DFT results

HSE predicts that Br1 I1 Pb1 (P2_1/m, No. 11) has a computed smallest direct gap of 3.186 eV.